Relaxed structures from a DFT study of OH on Te's site in free-standing monolayer 2H-WTe2

They can include metastable forms and reference structures, such as a clean host or a free molecule. Learned potentials proposed many of the starting structures, and made any amorphous part.

A slab (HOTe71W36, charge +1), relaxed in rev-vdW-DF2:
109
Lattice="21.2486 0 0 -10.6243 18.4018 0 0 0 20" pbc="T T F"
Te -0.018 2.055 7.974
Te 3.558 2.094 8.29
Te 17.711 2.069 8.31
Te -1.789 5.096 8.309
Te 1.782 5.088 8.313
Te 5.326 5.128 8.346
Te 15.923 5.119 8.343
Te -0.002 8.177 8.329
Te 10.617 14.292 8.346
Te -8.887 17.34 8.29
Te -5.323 17.386 8.326
Te 5.312 17.383 8.329
Te 8.88 17.382 8.311
Te 7.087 2.055 8.361
Te 10.625 2.054 8.374
Te 14.166 2.052 8.361
Te 8.857 5.117 8.384
Te 12.392 5.116 8.384
Te -3.547 8.174 8.362
Te 3.541 8.172 8.366
Te 7.086 8.182 8.385
Te 10.623 8.179 8.384
Te 14.161 8.179 8.382
Te -5.319 11.24 8.373
Te -1.777 11.244 8.371
Te 1.77 11.244 8.372
Te 5.315 11.243 8.378
Te 8.851 11.24 8.383
Te 12.392 11.239 8.384
Te -7.089 14.304 8.359
Te -3.55 14.315 8.372
Te -0.004 14.315 8.364
Te 3.543 14.314 8.371
Te 7.088 14.316 8.367
Te -1.778 17.387 8.371
Te 1.769 17.386 8.373
W -0.003 0.211 10.042
H 1.778 1.021 9.959
W -1.601 2.97 10.034
W 1.586 2.963 10.042
W 3.507 0.02 10.113
W 17.733 0.018 10.115
W -0.004 6.102 10.115
W 7.047 0.009 10.17
W 10.619 0.013 10.187
W 14.191 0.007 10.171
W 5.294 3.088 10.159
W 8.848 3.067 10.192
W 12.402 3.065 10.192
W 15.961 3.083 10.156
W 3.537 6.097 10.159
W 7.073 6.13 10.193
W 10.623 6.139 10.204
W 14.177 6.129 10.191
W 17.707 6.103 10.156
W -5.309 9.195 10.191
W -1.762 9.177 10.17
W 1.756 9.177 10.172
W 5.304 9.194 10.193
W 8.857 9.2 10.205
W 12.392 9.197 10.204
W -7.085 12.274 10.191
W -3.554 12.265 10.186
W -0.004 12.271 10.183
W 3.545 12.267 10.188
W 7.086 12.277 10.193
W 10.621 12.277 10.193
W -1.775 15.338 10.182
W 1.767 15.336 10.183
W 12.369 15.339 10.158
W -5.339 15.361 10.169
W 5.323 15.36 10.172
W 8.884 15.359 10.159
O -0.026 2.061 11.023
Te 3.439 2.077 11.933
Te 17.832 2.064 11.911
Te -1.724 4.994 11.912
Te 1.713 4.992 11.916
Te -8.932 17.451 11.932
Te 8.929 17.489 11.917
Te 7.047 2.049 11.989
Te 10.626 2.048 12.009
Te 14.206 2.048 11.988
Te 5.29 5.105 11.999
Te 8.846 5.109 12.013
Te 12.405 5.108 12.01
Te 15.959 5.098 11.997
Te -3.524 8.141 11.986
Te -0.003 8.12 11.975
Te 3.518 8.141 11.987
Te 7.074 8.176 12.013
Te 10.624 8.179 12.026
Te 14.174 8.172 12.012
Te -5.314 11.243 12.008
Te -1.773 11.229 11.99
Te 1.765 11.229 11.991
Te 5.31 11.247 12.007
Te 8.851 11.255 12.014
Te 12.393 11.253 12.011
Te -7.104 14.341 11.99
Te -3.562 14.326 11.988
Te -0.004 14.315 12.002
Te 3.553 14.325 11.992
Te 10.619 14.334 11.998
Te 7.103 14.352 11.986
Te -5.371 17.413 11.974
Te -1.793 17.39 11.989
Te 1.784 17.39 11.989
Te 5.361 17.412 11.975

A slab (HOTe71W36, net moment 1 μB), relaxed in rev-vdW-DF2:
109
Lattice="21.2486 0 0 -10.6243 18.4018 0 0 0 20" pbc="T T F"
Te -0.104 2.105 7.922
Te -5.218 17.326 8.166
Te 3.508 2.015 8.349
Te 7.077 2.019 8.332
Te 10.617 2.048 8.327
Te 14.141 2.054 8.326
Te 17.654 2.074 8.254
Te -1.823 5.144 8.254
Te 1.763 5.08 8.262
Te 5.302 5.094 8.307
Te 12.37 5.122 8.347
Te 15.897 5.134 8.298
Te -3.563 8.195 8.325
Te -0.006 8.178 8.289
Te 3.538 8.154 8.345
Te 10.609 8.187 8.345
Te 14.144 8.195 8.348
Te -1.762 11.24 8.332
Te 1.781 11.237 8.339
Te 5.321 11.241 8.339
Te -5.319 11.251 8.327
Te -7.063 14.331 8.333
Te 0.018 14.302 8.319
Te 3.554 14.308 8.34
Te 7.103 14.328 8.344
Te 10.634 14.33 8.307
Te -8.846 17.423 8.348
Te 1.78 17.374 8.331
Te 5.31 17.385 8.289
Te 8.877 17.402 8.263
Te 8.834 5.105 8.363
Te 7.077 8.175 8.351
Te 8.854 11.252 8.352
Te 12.391 11.266 8.362
Te -3.527 14.295 8.354
Te -1.749 17.376 8.355
H 1.561 1.141 9.938
W -0.091 0.304 10.013
W -1.697 3.025 9.973
W 1.462 2.994 10.013
W 14.188 0.002 10.132
W 17.723 0.027 10.073
W 5.308 3.076 10.126
W 15.931 3.098 10.113
W -0.015 6.107 10.073
W 3.514 6.063 10.125
W 17.677 6.123 10.113
W -1.761 9.18 10.131
W 1.748 9.172 10.137
W 0.01 12.269 10.148
W -1.734 15.313 10.148
W 1.774 15.327 10.148
W 12.385 15.336 10.126
W -5.294 15.411 10.137
W 5.326 15.369 10.137
W 8.9 15.393 10.125
W -6.826 18.252 10.097
W -3.599 18.35 10.137
W 10.654 0.019 10.151
W 8.846 3.036 10.156
W 12.376 3.068 10.153
W 7.037 6.123 10.158
W 10.609 6.15 10.166
W 14.159 6.137 10.15
W -5.322 9.216 10.153
W 5.306 9.197 10.159
W 8.849 9.203 10.169
W 12.373 9.207 10.166
W -3.544 12.234 10.151
W -7.061 12.289 10.156
W 3.556 12.259 10.154
W 7.083 12.276 10.159
W 10.613 12.313 10.158
O -0.155 2.135 11.004
Te 3.403 2.011 11.819
Te -8.895 17.517 11.82
Te 14.186 2.053 11.942
Te 17.789 2.079 11.867
Te -1.759 5.023 11.867
Te 1.685 4.984 11.9
Te -0.011 8.116 11.938
Te 3.513 8.124 11.939
Te -3.538 8.157 11.943
Te -3.537 14.305 11.938
Te -7.077 14.363 11.949
Te 7.116 14.364 11.94
Te -1.762 17.38 11.937
Te 5.361 17.42 11.938
Te 8.921 17.517 11.9
Te 7.042 2.015 11.95
Te 10.62 2.043 11.982
Te 5.267 5.075 11.971
Te 8.825 5.098 11.961
Te 12.386 5.114 11.969
Te 15.936 5.112 11.956
Te 7.066 8.168 11.976
Te 10.612 8.186 11.992
Te 14.159 8.185 11.968
Te -5.313 11.25 11.982
Te -1.758 11.221 11.955
Te 1.775 11.221 11.954
Te 5.315 11.244 11.978
Te 8.854 11.265 11.975
Te 12.393 11.277 11.962
Te 0.018 14.302 11.977
Te 3.564 14.321 11.954
Te 10.634 14.37 11.971
Te 1.798 17.381 11.956
Te -5.261 17.35 12.078

A slab (HOTe71W36, charge -1), relaxed in rev-vdW-DF2:
109
Lattice="21.2486 0 0 -10.6243 18.4018 0 0 0 20" pbc="T T F"
Te -0.104 2.105 7.849
Te -5.245 17.341 7.931
Te 10.623 2.05 8.225
Te 17.657 2.069 8.181
Te -1.816 5.143 8.181
Te 1.77 5.07 8.194
Te 5.303 5.072 8.226
Te 15.903 5.131 8.217
Te -0.001 8.173 8.208
Te -5.317 11.244 8.225
Te -1.759 11.244 8.241
Te 0.005 14.309 8.219
Te 10.654 14.34 8.226
Te 1.778 17.37 8.242
Te 5.316 17.383 8.208
Te 8.889 17.401 8.194
Te 3.504 1.977 8.292
Te 7.082 2.004 8.258
Te 14.144 2.049 8.253
Te 8.832 5.1 8.278
Te 12.373 5.12 8.266
Te 3.542 8.146 8.265
Te -3.556 8.195 8.253
Te 7.077 8.17 8.27
Te 10.612 8.186 8.257
Te 14.148 8.194 8.266
Te 1.778 11.237 8.263
Te 5.323 11.239 8.252
Te 8.858 11.254 8.27
Te 12.395 11.27 8.278
Te -7.049 14.333 8.257
Te -3.572 14.315 8.316
Te 3.552 14.31 8.262
Te 7.111 14.329 8.266
Te -8.816 17.445 8.291
Te -1.788 17.404 8.315
W -0.088 0.314 9.944
H 1.556 1.143 9.878
W -1.697 3.025 9.9
W 1.455 2.985 9.944
W 17.724 0.021 9.999
W 5.305 3.061 10.048
W 15.935 3.1 10.035
W -0.009 6.109 9.999
W 3.528 6.058 10.048
W 17.679 6.118 10.035
W -1.745 9.188 10.05
W -8.852 15.345 10.048
W 8.913 15.385 10.048
W -6.712 18.185 10.024
W 3.566 18.387 10.05
W 10.686 0.048 10.065
W 8.886 3.037 10.071
W 12.368 3.065 10.069
W 7.034 6.114 10.074
W 14.165 6.135 10.067
W 10.607 6.15 10.079
W -5.324 9.225 10.069
W 1.749 9.166 10.055
W 5.307 9.199 10.075
W 8.854 9.2 10.082
W 12.372 9.208 10.079
W -3.552 12.19 10.065
W -7.041 12.255 10.071
W 0.003 12.286 10.061
W 3.562 12.256 10.068
W 7.082 12.273 10.074
W 10.617 12.32 10.074
W -1.725 15.309 10.061
W 1.757 15.323 10.061
W 5.331 15.372 10.055
W -5.345 15.573 10.052
W -3.762 18.309 10.052
O -0.163 2.138 10.94
Te 3.406 1.976 11.727
Te -8.864 17.531 11.728
Te 17.789 2.075 11.79
Te -1.756 5.026 11.791
Te 1.696 4.978 11.822
Te -3.58 14.323 11.805
Te -1.799 17.406 11.805
Te 8.931 17.511 11.822
Te 7.053 2 11.861
Te 10.627 2.044 11.913
Te 14.183 2.047 11.853
Te 5.275 5.055 11.892
Te 8.826 5.093 11.875
Te 12.386 5.114 11.88
Te 15.936 5.112 11.878
Te -0.007 8.118 11.861
Te 3.519 8.121 11.857
Te -3.534 8.163 11.852
Te 7.069 8.165 11.887
Te 10.614 8.184 11.905
Te 14.16 8.186 11.88
Te -5.31 11.243 11.914
Te -1.754 11.228 11.877
Te 1.771 11.226 11.861
Te 5.317 11.243 11.895
Te 8.858 11.264 11.886
Te 12.397 11.279 11.875
Te 0.005 14.309 11.904
Te 3.559 14.322 11.862
Te -7.06 14.36 11.861
Te 7.121 14.361 11.856
Te 10.655 14.373 11.891
Te 1.794 17.374 11.876
Te 5.361 17.416 11.861
Te -5.284 17.363 12.151

A slab (HOTe71W36, charge -2, net moment 1 μB), relaxed in r2SCAN+rVV10:
109
Lattice="21.2283 0 0 -10.6142 18.3843 0 0 0 20" pbc="T T F"
Te -0.107 2.174 7.84
Te -5.275 17.291 7.973
Te 17.657 2.073 8.208
Te 1.771 5.114 8.206
Te -1.827 5.183 8.204
Te -0.006 8.196 8.246
Te 5.32 17.362 8.244
Te 3.482 1.985 8.3
Te 7.086 1.992 8.322
Te 10.619 2.048 8.276
Te 14.14 2.041 8.308
Te 5.298 5.058 8.278
Te 8.826 5.096 8.321
Te 12.361 5.111 8.325
Te 15.887 5.128 8.26
Te -3.56 8.206 8.289
Te 3.536 8.154 8.307
Te 7.066 8.156 8.325
Te 10.601 8.169 8.31
Te 14.135 8.184 8.323
Te -5.312 11.235 8.275
Te 1.77 11.241 8.304
Te 5.309 11.224 8.299
Te 8.841 11.232 8.341
Te 12.386 11.244 8.339
Te -1.763 11.252 8.301
Te -7.047 14.298 8.289
Te 0 14.307 8.268
Te 3.545 14.302 8.331
Te 7.082 14.286 8.276
Te 10.634 14.282 8.251
Te 8.909 17.337 8.282
Te 1.776 17.357 8.281
Te -3.564 14.303 8.355
Te -8.835 17.403 8.374
Te -1.804 17.401 8.388
W -0.098 0.456 9.925
H 1.548 1.233 9.879
W 1.457 3.044 9.936
W -1.686 3.079 9.901
W 17.7 0.03 10.01
W -0.011 6.129 10.007
W -6.693 18.217 10.039
W 10.697 0.055 10.102
W 5.269 3.035 10.068
W 8.904 3.054 10.106
W 12.359 3.054 10.103
W 15.944 3.097 10.056
W 3.516 6.069 10.066
W 7.032 6.098 10.106
W 10.589 6.142 10.118
W 14.158 6.125 10.1
W 17.655 6.139 10.056
W -5.312 9.222 10.103
W -1.756 9.187 10.077
W 1.743 9.176 10.081
W 5.294 9.191 10.107
W 8.845 9.17 10.12
W 12.356 9.183 10.119
W -7.022 12.248 10.107
W -3.563 12.198 10.101
W 3.552 12.23 10.102
W 0.009 12.289 10.096
W 7.044 12.272 10.108
W 10.615 12.301 10.111
W 8.878 15.232 10.075
W 12.376 15.226 10.077
W -1.732 15.286 10.099
W 1.737 15.328 10.097
W 5.356 15.356 10.082
W -5.348 15.511 10.083
W -3.835 18.268 10.081
W 3.567 18.35 10.078
O -0.153 2.251 10.959
Te 3.36 1.987 11.732
Te -8.889 17.5 11.661
Te 8.96 17.46 11.742
Te 17.809 2.078 11.783
Te 1.686 5.003 11.821
Te -1.756 5.054 11.788
Te -3.576 14.314 11.836
Te -1.819 17.407 11.802
Te 7.046 1.99 11.854
Te 10.623 2.043 11.934
Te 14.19 2.038 11.853
Te 5.257 5.036 11.887
Te 8.814 5.088 11.903
Te 12.378 5.103 11.893
Te 15.933 5.103 11.885
Te -0.011 8.124 11.863
Te 3.507 8.118 11.866
Te 7.052 8.147 11.901
Te -3.532 8.163 11.871
Te 10.602 8.168 11.931
Te 14.151 8.172 11.895
Te -5.305 11.232 11.935
Te -1.757 11.228 11.883
Te 1.764 11.221 11.884
Te 5.302 11.226 11.916
Te 8.838 11.245 11.889
Te 12.39 11.255 11.889
Te -7.06 14.331 11.892
Te 0.002 14.306 11.927
Te 3.557 14.316 11.858
Te 7.092 14.324 11.903
Te 10.632 14.324 11.928
Te 1.799 17.363 11.904
Te 5.379 17.403 11.867
Te -5.33 17.324 12.16

A slab (HOTe71W36, charge -2, net moment 1 μB), relaxed in rev-vdW-DF2:
109
Lattice="21.2486 0 0 -10.6243 18.4018 0 0 0 20" pbc="T T F"
Te 0 2.111 7.906
Te -7.034 14.28 8.24
Te 7.034 14.28 8.245
Te 7.07 2.047 8.35
Te 14.179 2.047 8.349
Te 3.518 2.07 8.3
Te 17.731 2.071 8.301
Te -1.79 5.117 8.299
Te 1.79 5.118 8.3
Te 5.319 5.123 8.343
Te 15.93 5.123 8.343
Te -3.538 8.182 8.339
Te 0 8.194 8.325
Te 3.538 8.182 8.339
Te 0 14.306 8.346
Te -8.867 17.337 8.341
Te 8.867 17.339 8.339
Te -5.313 17.367 8.323
Te 5.313 17.368 8.324
Te 10.624 2.054 8.377
Te 8.855 5.118 8.38
Te 12.393 5.118 8.381
Te 7.084 8.187 8.38
Te 10.624 8.195 8.38
Te 14.164 8.188 8.38
Te -5.32 11.24 8.392
Te -1.768 11.245 8.353
Te 1.768 11.245 8.355
Te 5.319 11.239 8.39
Te 8.85 11.261 8.388
Te 12.399 11.261 8.388
Te -3.544 14.313 8.383
Te 3.543 14.313 8.382
Te 10.624 14.34 8.407
Te -1.771 17.381 8.357
Te 1.771 17.382 8.358
W 0 0.362 9.968
W -1.566 2.996 10.011
W 1.567 2.996 10.011
W 3.541 0.02 10.097
W 17.708 0.02 10.097
W 5.282 3.08 10.142
W 15.966 3.08 10.142
W -3.537 6.133 10.146
W 0 6.124 10.098
W 3.539 6.134 10.146
H 10.624 17.084 10.077
W 7.064 -0.002 10.156
W 10.624 0 10.173
W 14.185 0 10.156
W 8.829 3.062 10.18
W 12.419 3.061 10.18
W 7.072 6.131 10.182
W 10.624 6.148 10.194
W 14.177 6.132 10.182
W -5.284 9.172 10.183
W -1.77 9.189 10.159
W 1.77 9.188 10.159
W 5.284 9.173 10.183
W 8.853 9.204 10.195
W 12.396 9.204 10.195
W -3.525 12.25 10.176
W -0.001 12.268 10.171
W 3.527 12.251 10.176
W 10.624 12.282 10.189
W -7.068 12.356 10.184
W 7.067 12.351 10.184
W -8.681 15.21 10.157
W 8.684 15.215 10.157
W -5.382 15.317 10.158
W -1.746 15.338 10.169
W 1.747 15.337 10.17
W 5.378 15.318 10.159
O 0 2.155 11.053
Te -8.923 17.445 11.846
Te 8.923 17.448 11.848
Te 3.391 2.064 11.88
Te 17.857 2.064 11.88
Te -1.72 5.01 11.891
Te 1.721 5.01 11.89
Te 10.624 14.375 11.928
Te -5.364 17.398 11.949
Te 5.364 17.399 11.949
Te 7.028 2.041 11.972
Te 10.624 2.047 11.981
Te 14.22 2.041 11.973
Te 5.281 5.099 11.974
Te 8.843 5.108 11.993
Te 12.406 5.108 11.993
Te 15.968 5.099 11.974
Te -3.51 8.147 11.989
Te 0 8.132 11.952
Te 3.511 8.147 11.99
Te 7.071 8.178 11.996
Te 10.624 8.193 12.011
Te 14.178 8.179 11.997
Te -5.312 11.242 11.974
Te -1.762 11.229 11.985
Te 1.762 11.229 11.984
Te 5.311 11.242 11.975
Te 8.845 11.273 11.992
Te 12.404 11.273 11.992
Te -3.553 14.327 11.953
Te 0 14.307 11.994
Te 3.552 14.327 11.955
Te -1.787 17.386 11.976
Te 1.787 17.386 11.975
Te -7.04 14.317 12.094
Te 7.04 14.316 12.09
